Simulation summary

Within DFT-r2SCAN, PdAgF4 in #140 is found to have a Curie temperature T_C of 45 K, a magnetic transition temperature from mean-field theory (MFT) of 67 K, a Curie–Weiss temperature of 67 K and a width of the magnon spectrum of 69 meV.
Ce2NiF10·8H2O in #14 was studied in r²SCAN+U+rVV10, where its Curie temperature T_C equals 0.14 K, its magnetic transition temperature from mean-field theory (MFT) equals 0.31 K, its Curie–Weiss temperature equals 0.31 K and its width of the magnon spectrum equals 0.14 meV.